We ran LAK + Landauer transport on Sn at the grain boundary of a Σ7 (321)[-111] symmetric tilt bicrystal of bcc Mo (replacing Mo, 2.69 solute atoms per nm²) (remark: the same calculation in r2SCAN missed its lab check on pure metals' clean boundaries; may not be converged) and found that its RA_doped − RA_clean is 0.197 fΩ m², its RA is 0.998 fΩ m², its mean electron reflectivity is 53.3 % and its area-normalised Landauer conductance, G/A is 0.5343 ×10¹⁵ S/m². When Zn at the Σ5 (310)[001] symmetric tilt grain boundary in fcc Rh (substituting for Rh, 1.09 solute atoms per nm²) is calculated with LAK + Landauer transport (remark: the same calculation in r2SCAN missed its lab check on pure metals' clean boundaries; may not be converged), the RA_doped − RA_clean is 0.030 fΩ m², the RA is 0.532 fΩ m², the mean electron reflectivity is 55.9 % and the area-normalised Landauer conductance, G/A is 1.050 ×10¹⁵ S/m². When Ta on Ti sites of the (113) twin boundary in the C54 polymorph of TiSi2 (solute coverage 2.79 nm⁻², axes a < b < c) is calculated with LAK + Landauer transport (remark: the same calculation in r2SCAN missed its lab check on pure metals' clean boundaries; the solute hardly binds there; the solute's site lies off the boundary plane; may not be converged), the RA_doped − RA_clean is 0.23 fΩ m², the RA is 1.89 fΩ m², the mean electron reflectivity is 53.3 % and the area-normalised Landauer conductance, G/A is 0.2822 ×10¹⁵ S/m². When Mg at the Σ9 (114)[1-10] symmetric tilt grain boundary in bcc W (substituting for W, 2.35 solute atoms per nm²) is calculated with LAK + Landauer transport (remark: the same calculation in r2SCAN missed its lab check on pure metals' clean boundaries; the functionals differ widely on the added resistance; may not be converged), the RA_doped − RA_clean is 0.18 fΩ m², the RA is 1.72 fΩ m², the mean electron reflectivity is 56.9 % and the area-normalised Landauer conductance, G/A is 0.3302 ×10¹⁵ S/m².